PBEsol run on zirconium silicate (ZrSiO4) (P21/c), at the lattice parameters of GeSiO4 finished: lowest optical phonon at the zone centre (negative if imaginary) = -193.4 cm⁻¹, mean electronic relative permittivity = 5.008, long-wavelength refractive index (mean over directions) = 2.238; vs measured: unstrained ZrSiO4 (zircon, I41/amd): electronic permittivity 3.84 (at optical frequencies, approximate), refractive index 1.94 (orientation-averaged, visible, relative to air)
PBE run on Al1 B1 N2 (P3m1) finished: bulk modulus = 244 GPa